{"compound": "adsorbate-free (100) surface of Si0.5Ge0.5 with p(2×2)-ordered tilted dimers", "system": "surface Ge atom (bonded to Si and 2 Ge, and to Si of the adsorbate; 0.3 Å below the adsorbate-free surface's top heavy atom) beside reacted SiMe3Cl (split into C3H9Si (on Ge) and Cl (on Si)), surface coverage 0.82 nm⁻²", "method": "r2SCAN+rVV10", "remark": "one random arrangement of the alloy; other products may be lower", "internuclear distance of the germanium-silicon bond [Å]": 2.45, "min. Ge-Ge bond distance [Å]": 2.45, "d_max(Ge–Ge) [Å]": 2.47, "germanium–silicon bond distance to the adsorbate [Å]": 2.39}